According to PET-MAD-S 1.6 (machine-learned potential), PbAu2ZnGa (space group P3m1) (remark: doubtful: it relaxed to a cell whose proportions differ from the given one's by over 8%) has an elastic constant C11 of 60.61 GPa, an elastic constant C12 of 59.00 GPa, an elastic constant C13 of 56.13 GPa, an elastic constant C33 of 62.53 GPa and an elastic constant C44 of 4.47 GPa.
According to PET-OMAD-S (machine-learned potential), PtIrScMg (space group F-43m, No. 216) has an elastic constant C11 of 147.6 GPa, an elastic constant C12 of 148.7 GPa and an elastic constant C44 of 89.43 GPa.
At the SevenNet-0 (machine-learned potential) level, InSnSeS (space group R3m, No. 160) shows an elastic constant C11 of 38.02 GPa, an elastic constant C12 of 16.74 GPa, an elastic constant C13 of 5.94 GPa, an elastic constant C33 of 13.77 GPa and an elastic constant C44 of -14.40 GPa.
According to PBEsol, Mg2PI (space group R3m) (remark: doubtful: the cell is unstable against strain in DFT) has an elastic constant C11 of 87.50 GPa, an elastic constant C12 of 26.37 GPa, an elastic constant C13 of 2.18 GPa, an elastic constant C33 of 62.34 GPa and an elastic constant C44 of -60.16 GPa.
At the SevenNet-l3i5 (machine-learned potential) level, KRb2F3 (space group I4/mmm) (remark: doubtful: the cell is unstable against strain in DFT) shows an elastic constant C11 of -38.42 GPa, an elastic constant C12 of 91.57 GPa, an elastic constant C13 of 20.19 GPa, an elastic constant C33 of 35.87 GPa and an elastic constant C44 of 2.47 GPa.
According to PET-OMAD-S (machine-learned potential), PtSnGe (space group F-43m, No. 216) has an elastic constant C11 of 123.1 GPa, an elastic constant C12 of 89.99 GPa and an elastic constant C44 of -4.67 GPa.
According to PBEsol, AgLaNa2I6 (space group P-3m1, No. 164) has an elastic constant C11 of 6.70 GPa, an elastic constant C12 of 4.64 GPa, an elastic constant C13 of 0.98 GPa, an elastic constant C33 of 12.28 GPa and an elastic constant C44 of -0.52 GPa.
According to AM05, GaYAs2 (space group P-4m2, No. 115) (remark: doubtful: the cell is unstable against strain in DFT) has an elastic constant C11 of 81.28 GPa, an elastic constant C12 of 26.38 GPa, an elastic constant C13 of 45.71 GPa, an elastic constant C33 of 94.57 GPa and an elastic constant C44 of -12.99 GPa.
At the PET-OMat-S (machine-learned potential) level, Li2SiN2 (space group I4/mmm, No. 139) shows an elastic constant C11 of 74.01 GPa, an elastic constant C12 of 16.34 GPa, an elastic constant C13 of 35.75 GPa, an elastic constant C33 of 148.7 GPa and an elastic constant C44 of -5.64 GPa.
At the PBEsol level, Ti2GeO (space group R-3m, No. 166) (remark: doubtful: the cell is unstable against strain in DFT) shows an elastic constant C11 of 169.1 GPa, an elastic constant C12 of 146.5 GPa, an elastic constant C13 of 162.2 GPa, an elastic constant C33 of 262.3 GPa and an elastic constant C44 of -47.39 GPa.
According to HSE06, CuAg (space group P63/mmc, No. 194) (remark: doubtful: the cell is unstable against strain in DFT) has an elastic constant C11 of 62.72 GPa, an elastic constant C12 of 102.7 GPa, an elastic constant C13 of 59.48 GPa, an elastic constant C33 of 110.0 GPa and an elastic constant C44 of 29.24 GPa.
According to PET-OMat-S (machine-learned potential), Ni2Au2AsP (space group P4mm, No. 99) (remark: doubtful: the cell is unstable against strain in DFT) has an elastic constant C11 of 137.7 GPa, an elastic constant C12 of 87.02 GPa, an elastic constant C13 of 107.8 GPa, an elastic constant C33 of 205.3 GPa and an elastic constant C44 of -42.63 GPa.
At the PET-OMAD-S (machine-learned potential) level, AlRhMo2 (space group P4/mmm, No. 123) (remark: doubtful: the cell is unstable against strain in DFT) shows an elastic constant C11 of 214.4 GPa, an elastic constant C12 of 298.0 GPa, an elastic constant C13 of 163.2 GPa, an elastic constant C33 of 292.4 GPa and an elastic constant C44 of 108.7 GPa.
According to PET-OMat-S (machine-learned potential), MgGeN2 (space group P63/mmc, No. 194) (remark: doubtful: the cell is unstable against strain in DFT) has an elastic constant C11 of 59.57 GPa, an elastic constant C12 of 101.3 GPa, an elastic constant C13 of 52.36 GPa, an elastic constant C33 of 297.1 GPa and an elastic constant C44 of -269.1 GPa.
At the PET-MAD-S 1.6 (machine-learned potential) level, BiSbO4 (space group I41/a) (remark: doubtful: the cell is unstable against strain in DFT) shows an elastic constant C11 of 202.9 GPa, an elastic constant C12 of 137.1 GPa, an elastic constant C13 of 78.94 GPa, an elastic constant C33 of 172.2 GPa and an elastic constant C44 of 29.05 GPa.
At the PET-OMAD-S (machine-learned potential) level, SrMgNH (space group R3m) (remark: doubtful: the cell is unstable against strain in DFT) shows an elastic constant C11 of 113.8 GPa, an elastic constant C12 of 43.96 GPa, an elastic constant C13 of 8.37 GPa, an elastic constant C33 of 163.0 GPa and an elastic constant C44 of 42.95 GPa.
According to PBEsol, CuCa2O2F2 (space group I4/mmm, No. 139) (remark: doubtful: the cell is unstable against strain in DFT) has an elastic constant C11 of 220.1 GPa, an elastic constant C12 of 66.93 GPa, an elastic constant C13 of 51.28 GPa, an elastic constant C33 of 208.6 GPa and an elastic constant C44 of -98.02 GPa.
According to PET-OMat-S (machine-learned potential), TlNa2PSe4 (space group I-42m, No. 121) (remark: doubtful: the cell is unstable against strain in DFT) has an elastic constant C11 of 36.96 GPa, an elastic constant C12 of 14.55 GPa, an elastic constant C13 of 13.02 GPa, an elastic constant C33 of 22.77 GPa and an elastic constant C44 of 9.21 GPa.
At the PBEsol level, Hf3InN (space group Pm-3m) shows an elastic constant C11 of 160.2 GPa, an elastic constant C12 of 160.3 GPa and an elastic constant C44 of 17.31 GPa.
At the PBEsol level, PdTaHg (space group P4/nmm, No. 129) (remark: doubtful: the cell is unstable against strain in DFT) shows an elastic constant C11 of 220.2 GPa, an elastic constant C12 of 104.4 GPa, an elastic constant C13 of 86.17 GPa, an elastic constant C33 of 138.0 GPa and an elastic constant C44 of -32.01 GPa.
At the PET-OMat-S (machine-learned potential) level, SbAl3BAs5 (space group R3m, No. 160) shows an elastic constant C11 of 94.59 GPa, an elastic constant C12 of 39.75 GPa, an elastic constant C13 of 34.21 GPa, an elastic constant C33 of 121.2 GPa and an elastic constant C44 of -33.30 GPa.
According to PBEsol, Pd2InAu (space group P4mm, No. 99) (remark: doubtful: the cell is unstable against strain in DFT) has an elastic constant C11 of 144.3 GPa, an elastic constant C12 of 160.7 GPa, an elastic constant C13 of 133.6 GPa, an elastic constant C33 of 257.6 GPa and an elastic constant C44 of 45.55 GPa.
At the PET-OMAD-S (machine-learned potential) level, Ga5PN3Sb (space group R3m, No. 160) shows an elastic constant C11 of 159.3 GPa, an elastic constant C12 of 78.38 GPa, an elastic constant C13 of 40.52 GPa, an elastic constant C33 of 137.4 GPa and an elastic constant C44 of -11.21 GPa.
According to EAM (force field), AlCuAg (space group P-3m1, No. 164) has an elastic constant C11 of 111.0 GPa, an elastic constant C12 of 70.65 GPa, an elastic constant C13 of 60.48 GPa, an elastic constant C33 of 161.4 GPa and an elastic constant C44 of 5.13 GPa.